monoclinic Ga2Al2NAs3 (Cm, monoclinic); HSE12s; calculated smallest direct gap 0.263 eV